First-principles data

| Formula | Space group | Case | Theory | Remark | Result |
|---|---|---|---|---|---|
| wurtzite ZnO with Cd on 8.33% of the cation sites | - | (0001) film at -1% biaxial strain, one quasi-random Zn44Cd4O48 cell | r²SCAN+rVV10 | - | theoretical density 5.948 g/cm³; effective polar optical phonon frequency in the plane normal to c 403 cm^-1; ω_eff,∥ of the polar phonons (∥ c) 390 cm^-1 |
| Mo | Im-3m | rhenium atoms randomly occupying molybdenum lattice sites, concentration of 6.0 per 100 host sites | GGA-PBEsol | - | calculated density 11.1 g/cm³; ΔV/V0 vs. the defect-free crystal with equal site count (uncertainty ≥ 0.5 percentage points) -0.3 % |
| tetragonal (P42/nmc) Hf0.5Zr0.5O2 with Sc on 3.12% of the cation sites and H on 1.56% of the anion sites | - | stress-free, one quasi-random Zr16Hf15ScO63H cell | r²SCAN+rVV10 | - | theoretical density 8.114 g/cm³; effective polar phonon frequency 185 cm^-1 |
| Al1 Ni1 | Pm-3m | palladium atoms randomly occupying nickel lattice sites, 50% of Ni sites, equivalent to 25.0 per 100 total lattice sites | GGA-PBEsol | - | calculated density 7.03 g/cm³; ΔV/V0 vs. the defect-free crystal with equal site count (uncertainty ≥ 0.5 percentage points) 10.9 % |
| Al1 Rh1 | Pm-3m | silicon atoms randomly occupying aluminum lattice sites, 6% of Al sites, equivalent to 2.8 per 100 total lattice sites | GGA-PBEsol | - | calculated density 8.23 g/cm³; ΔV/V0 vs. the defect-free crystal with equal site count (uncertainty ≥ 0.5 percentage points) 0.0 % |
| Al3 Sc1 | Pm-3m | B atoms randomly occupying interstitial sites, concentration of 5.8 per 100 host sites | GGA-PBEsol | - | calculated density 3.03 g/cm³; ΔV/V0 vs. the defect-free crystal with equal site count (uncertainty ≥ 0.5 percentage points) 3.9 % |
| Si1 Ti1 | Pnma | C atoms randomly occupying interstitial sites, concentration of 6.2 per 100 host sites | GGA-PBEsol | the interstitials may not be on their most stable site | calculated density 4.32 g/cm³; ΔV/V0 vs. the defect-free crystal with equal site count (uncertainty ≥ 0.5 percentage points) 2.6 % |
| wurtzite GaN with Ca on 8.33% of the cation sites and Nb on 4.17% of the cation sites | - | stress-free, one quasi-random Ga42Ca4Nb2N48 cell | r²SCAN+rVV10 | - | theoretical density 5.753 g/cm³; effective polar optical phonon frequency in the plane normal to c 528 cm^-1; ω_eff,∥ of the polar phonons (∥ c) 500 cm^-1 |
| Ru | P63/mmc | randomly placed Pd atoms on Ru sites, 12.0 per 100 lattice sites | GGA-PBEsol | - | calculated density 12.6 g/cm³; ΔV/V0 vs. the defect-free crystal with equal site count (uncertainty ≥ 0.5 percentage points) 1.0 % |
| N1 Zr1 | Fm-3m | ruthenium atoms randomly occupying zirconium lattice sites, 24% of Zr sites, equivalent to 12.0 per 100 total lattice sites | GGA-PBEsol | - | calculated density 7.84 g/cm³; ΔV/V0 vs. the defect-free crystal with equal site count (uncertainty ≥ 0.5 percentage points) -3.5 % |
| monoclinic (P21/c) HfO2 with Si on 6.25% of the cation sites and Sn on 6.25% of the cation sites | - | stress-free, one quasi-random Hf28Si2Sn2O64 cell | r²SCAN+rVV10 | - | theoretical density 9.628 g/cm³; effective polar phonon frequency 342 cm^-1 |
| solid Al2(C9H14N2)2(Me)2 (C9H14N2 has SMILES CC(C)(C)[N-]Cc1ccc[n-]1) | - | molecular crystal in the C2/c structure, primitive cell of 4 formula units | rev-vdW-DF2 | - | density ρ 1.225 g/cm³; unique-axis cell parameter 14.999 Å |